DFT results

| formula | symmetry | system | theory | remark | result |
|---|---|---|---|---|---|
| KAuSe2 | P4/mbm | at 300 K | r²SCAN+rVV10 | - | phonon thermal conductivity (κ$_{ph}$) 3.1 W/(m·K); lattice contribution to thermal conductivity in the isotopically pure limit 3.1 W/(m·K); lattice thermal conductivity κ$_{L}$ for 100 nm grains 2.4 W/(m·K); lattice thermal diffusivity (D$_{lat}$) 2.1 mm²/s; constant-volume heat capacity 1.48 MJ/(m³ K); heat-capacity-weighted anharmonic linewidth (% of frequency) 2.6 |
| C$_{5}$H$_{11}$MnNO$_{6}$ | Cc, monoclinic | - | r²SCAN+U+rVV10 and HSE06 | - | static dielectric constant κ 5.0 |
| SrZrTeO$_{6}$ | P$\bar{3}$1c, trigonal | 600 K | r²SCAN | - | median mean free path of heat carriers 11 nm; median group velocity of heat-carrying phonons 2.4 km s⁻¹; median phonon scattering time for heat-carrying modes 4.2 ps |
| HgZn$_{2}$Te$_{3}$ | Cc, monoclinic | - | r²SCAN+rVV10 and r²SCAN | signs depend on the cell's orientation | piezoelectric matrix element d$_{11}$ (strain-charge form) -0.5 pC/N; piezoelectric matrix element d$_{12}$ (strain-charge form) 0.3 pC/N; piezoelectric matrix element d$_{13}$ (strain-charge form) 0.1 pC/N; piezoelectric matrix element d$_{15}$ (strain-charge form) -0.9 pC/N; piezoelectric matrix element d$_{24}$ (strain-charge form) -1.8 pC/N; piezoelectric matrix element d$_{26}$ (strain-charge form) 0.7 pC/N |
| Li2Ba2US5 | C2/m | at 600 K | r²SCAN | - | frequency at 50% cumulative lattice thermal conductivity for 100 nm grains 47 1/cm; frequency at 90% cumulative lattice thermal conductivity for 100 nm grains 149 1/cm |
| In3SbTe2 | Immm | - | PBEsol + spin-orbit coupling | - | intrinsic resistivity at 300 K 16.0 μΩ-cm |
| EuCrTeO$_{6}$ | P$\bar{3}$1c, trigonal | 600 K | r²SCAN | - | a-axis lattice thermal conductivity of a single 100 nm grain 3.7 W/(m·K); b-axis κ$_{ph}$ within one 100 nm crystallite 3.7 W/(m·K); intragrain lattice thermal conductivity along c for a grain size of 100 nm 2.7 W/(m·K) |
| filled skutterudite UFe4P12 | - | - | r²SCAN | without LO-TO splitting | top zone-centre optical mode 414 1/cm |
| MgNiF5 | C2/c | - | HSE06 | - | high-frequency dielectric constant ε$_{∞}$ 2.43; optical index n 1.56; birefringence Δn 0.076; sub-gap reflectivity R 0.048; α$_{e}$ 6.19 Å³ per formula unit |
| BaMg2 | P63/mmc | - | r²SCAN | without LO-TO splitting | top zone-centre optical mode 220 1/cm |
| V$_{2}$O$_{3}$(SeO$_{4}$)$_{2}$ | C2/c, monoclinic | - | r²SCAN | - | r.m.s. amplitude of vibration of vanadium parallel to the a axis at 298 K 0.079 Å; root mean square displacement (RMSD) of V along the crystallographic b axis at 298 K 0.089 Å; rms displacement of V along c at 298 K 0.096 Å; r.m.s. amplitude of vibration of selenium parallel to the a axis at 298 K 0.076 Å; root mean square displacement (RMSD) of Se along the crystallographic b axis at 298 K 0.083 Å; rms displacement of Se along c at 298 K 0.085 Å |
| Ba2MnAs2 | Ibam | - | r²SCAN+rVV10 | - | pressure dependence ∂ν$_{i}$/∂P of the highest-frequency vibration 7.3 cm-1/GPa; −d ln ω$_{max}$/d ln V 1.48; minimum Grüneisen coefficient of vibrational modes with wavenumbers of at least 50 cm-1 0.4; volumetric elastic modulus 43 GPa |